First-principles data

With r2SCAN+rVV10, we obtain for BaGaGe in P-6m2 a heat of formation of -0.66 eV atom⁻¹.

With r2SCAN+rVV10, we obtain for AuCrSe2 in R3m a density of 8.20 g/cm^3 and a cohesion energy of 3.66 eV atom⁻¹.

Calculations on NaVWCl6 in P312 (double counting: following, kelvin: 600) with PBEsol+DMFT at 600 K yield a magnetic-ion share of the DMFT DOS at the gap edge where that share is smaller (0 if gapless or if a wide band sets the gap) of 0.0 %.

With r2SCAN+rVV10, we obtain for sodium hydrogen sulfate in Cc a theoretical energy gap of 6.52 eV.

With r2SCAN+U+rVV10, we obtain for Sr3Co2O5Br2 in Imm2 a density of 5.27 g/cm^3.

Calculations on LaNiH4 in Cmcm with r2SCAN meta-GGA yield a heat of formation of -0.55 eV atom⁻¹.

With DFT (PBE), we obtain for CsNbI3 in P6_3/mmc a largest local moment of 1.65 Bohr magnetons, a magnetisation μ_0M of 0.00 T and an energy by which FM order is favored over the best competing order of -114 meV per magnetic atom.

Calculations on TlLuS2 in P6_3/mmc with HSE06 hybrid DFT yield a net magnetization of 0.00 μB per atom.

With r2SCAN meta-GGA, we obtain for SrMgSiO4 in P2_12_12_1 a net magnetization of 0.00 μB per atom.

Calculations on La3SiTe6 in P2/m with r2SCAN meta-GGA yield a density of 5.02 g/cm^3, an energy relative to the most stable decomposition products of 87 meV per atom and a cohesion energy of 4.38 eV atom⁻¹.

Calculations on RbBa2Nb3O10 in P1 with DFT (PBEsol) yield a V/N of 14.4 Å³/atom.

With r2SCAN+rVV10, we obtain for K2NiSe2 in Immm a density of 3.91 g/cm^3, an energy relative to the most stable decomposition products of -10 meV per atom and a cohesion energy of 3.40 eV atom⁻¹.

When Tl2S (R-3) is measured, the formation enthalpy is -22.7 kcal/mol (298 K). Calculations on thallous sulfide in P-3m1 with r2SCAN+rVV10 yield a heat of formation of -0.40 eV atom⁻¹.

With r2SCAN+rVV10, we obtain for Ba2Cu2ZnSe4 in Fddd a heat of formation of -0.99 eV atom⁻¹.

With r2SCAN meta-GGA, we obtain for YScIn in Pnma (without spin polarization) a heat of formation of -0.46 eV atom⁻¹.

Calculations on Zn2GaCr3O8 in R-3m with r2SCAN meta-GGA yield a net magnetization of 0.00 μB per atom.

With r2SCAN+rVV10, we obtain for RbCrI3 in Pnma a density of 4.79 g/cm^3, an energy relative to the most stable decomposition products of 33 meV per atom and a cohesion energy of 2.80 eV atom⁻¹.

Calculations on La3Pd4Ga7 in Immm with r2SCAN meta-GGA yield a net magnetization of 0.00 μB per atom.

With r2SCAN meta-GGA, we obtain for Hf6Ir16Si7 in Fm-3m a net magnetization of 0.00 μB per atom.

Calculations on MgMnO2 in R-3m with DFT (PBE) yield a V/N of 10.3 Å³/atom.

Calculations on Ca2Rh3Al in R-3m with r2SCAN meta-GGA yield a V/N of 17.7 Å³/atom.

Calculations on CrCu2ZnGa2 in P4/mmm with r2SCAN meta-GGA yield a bulk modulus B_0 of 113 GPa.

Calculations on Rb2CuTi2F12 in P-1 with r2SCAN+U yield a net magnetization of 0.00 μB per atom.

Calculations on RbPt2Se3 in R-3m with r2SCAN+rVV10 yield a theoretical direct band gap of 1.12 eV.

With r2SCAN meta-GGA, we obtain for TlPd2Se3 in P-3m1 a V/N of 23.6 Å³/atom.

Calculations on α-magnesium silver antimonide with r2SCAN meta-GGA yield a heat of formation of -0.26 eV atom⁻¹.

With r2SCAN meta-GGA, we obtain for ScMnSi in P-62m a bulk modulus B_0 of 97 GPa.

Calculations on BaTe2 in Pa-3 with r2SCAN meta-GGA yield a heat of formation of -1.30 eV atom⁻¹.

With r2SCAN meta-GGA, we obtain for Sc2Al in P-62m a heat of formation of -0.33 eV atom⁻¹.

With r2SCAN meta-GGA, we obtain for U2TiTaN6 in C2/m (remark: the magnetic order is undecided) a largest local moment of 0.79 Bohr magnetons, a magnetisation μ_0M of 0.00 T, a magnitude of the spin polarization at the Fermi level of 0.0 % and an energy by which FM order is favored over the best competing order of -2 meV per magnetic atom.

Calculations on TlFeBr3 in Immm with r2SCAN meta-GGA yield a net magnetization of 0.00 μB per atom.

With r2SCAN+rVV10, we obtain for tin dichloride difluoride in I4/mmm a heat of formation of -1.95 eV atom⁻¹.